{"compound": "diamond cubic Si", "space_group": "Fd-3m, no. 227", "system": "substitutional Pt complexed with substitutional N, charge 0, spin 1/2, about C1 symmetry, nucleus: Si with 3 Si at 2.35 to 2.36 Å and 1 Pt at 2.37 Å, 2.37 Å from the atom with the most spin", "method": "HSE06 hybrid DFT", "remark": "this charge is never the stable one", "∫(ρ↑ − ρ↓) dV over the atom's Voronoi cell [electrons]": 0.187, "l = 0 projected spin population in the atom's PAW sphere [electrons]": 0.017, "p-projected spin magnetization within the atom's PAW sphere [electrons]": 0.063}